adsorbed Al(CH3) on the Al-terminated ZrAl3(110) slab in the D0₂₃ structure by rev-vdW-DF2 → shortest bond between an Al atom of the adsorbate and an Al atom of the surface 2.56 Å, aluminum–carbon bond length in the adsorbate 1.98 Å, carbon–hydrogen bond length in the adsorbate 1.10 Å